Simulation summary

[DFT-PBEsol] orthorhombic SrTaNiAs2 in F222, No. 22: elastic Debye temperature θD = 230.7 K
[PET-OMat-S (machine-learned potential)] rhombohedral CoPdPt2Se6 in R-3, No. 148: elastic Debye temperature θD = 184.2 K
[PET-MAD-S 1.6 (machine-learned potential)] orthorhombic Sc4PTeS2 in Imma, No. 74: elastic Debye temperature θD = 421.3 K
[DFT (r2SCAN)] orthorhombic W2Ru2Cu3Ni in Fmmm, No. 69: elastic Debye temperature θD = 325.7 K